Calculated properties

Task: estimate the r²SCAN result for an ordered alloy with cobalt at a site fraction x = 1/16 on the ruthenium sublattice of elemental ruthenium (Ru) [P63/mmc, #194] (neutral Ru15Co cell of symmetry P-6m2) (remark: good to about 1 Å³).
Answer: solute-induced change in volume ΔV per atom of cobalt, referenced to the pure matrix -2.6 Å³